{"formula": "Fe6GeGa", "sg": "P-6m2", "xc": "PBEsol+DMFT", "largest lasting moment of a d shell in the paramagnet [μB]": 1.410, "largest instantaneous moment of a d shell [μB]": 2.153, "mass enhancement of the quasiparticles": 3.618}
{"formula": "Sc4Ge2O", "sg": "I4/mmm", "case": "(100) surface, 8.3 Å slab", "xc": "HSE06", "remark": "doubtful: it includes the strain energy of another functional's geometry", "surface energy [J/m2]": 1.25}
{"formula": "Mo2SSeTe2", "case": "Bi_Se defect in a sheet, 1 out of 6", "xc": "r2SCAN", "remark": "doubtful", "electron affinity [eV]": 5.05}
{"formula": "ZrTaIr2", "sg": "P4/mmm", "case": "(110) surface, 6.3 Å slab", "xc": "r2SCAN", "density of states within about 0.2 eV of the Fermi level [states/eV per atom]": 0.864}